r2SCAN predicts that CaPdIn [P$\bar{6}$2m, hexagonal] has a magnetic moment of 0.00 μB per atom.
Measurements on AlSb (F-43m) find a band gap of 1.63 eV (300 K, bulk). HSE06 predicts that zinc blende AlSb has a theoretical band gap of 1.76 eV.